| formula | symmetry | method | formation energy [eV per atom] |
|---|---|---|---|
| MnAlSi | P4/mmm | r2SCAN | -0.22 |
| Al2 Ba1 Ge1 | Cmcm, No. 63 | r2SCAN | -0.41 |
| Ba1 Cr1 Mo1 Te4 | P-1, No. 2 | r2SCAN | -0.79 |
| Co2 Ge1 Sn2 | P-3m1, No. 164 | r2SCAN | 0.04 |